r²SCAN run on monoclinic Sr2ZnPoO6 (C2/m, #12) finished: formation energy = -2.00 eV per atom
r²SCAN run on CaCuAu (C2/m) finished: C46 = 5.6 GPa
r2SCAN+rVV10 run on NaTlNpBr6 (P-31c) finished: energy above the convex hull = 22 meV/atom, cohesive energy = 3.44 eV per atom, density ρ = 4.89 g/cc
r²SCAN run on orthorhombic Ca4N2Te (Cmcm, #63) finished: C11 = 129 GPa, C12 = 23.8 GPa, C13 = 31.0 GPa, C22 = 96.1 GPa, C23 = 52.4 GPa, C33 = 110 GPa
r²SCAN run on tetragonal ordered RhIn0.2Ga0.8 (P4/mmm, #123) finished: bulk modulus K = 198 GPa
r2SCAN+U run on tetragonal iron oxyfluoride (I41/a, #88) finished: basal-plane hole effective mass = 3.6 m_0, hole effective mass along [001] = 2.2 m_0
r²SCAN run on monoclinic VMn2As4 (C2/m, #12) finished: vanadium electric field gradient (Vzz) = 2.73 ×10²¹ V/m², ηQ(V) = 0.55, V quadrupolar coupling magnitude = 3.43 MHz, highest V NQR frequency = 0.711 MHz, manganese electric field gradient (Vzz) = -2.80 ×10²¹ V/m², ηQ(Mn) = 0.27
r²SCAN run on orthorhombic YMg6Cu6 (Immm, #71) finished: intraband plasma frequency = 4.54 eV, RMS Fermi velocity = 5.41 ×10⁵ m/s, electrical resistivity times electron MFP = 14.2 ×10⁻¹⁶ Ω m², minimum unscreened plasma frequency = 3.99 eV, ħω_p (max) = 5.04 eV, ρ0λ along the best axis = 11.9 ×10⁻¹⁶ Ω m²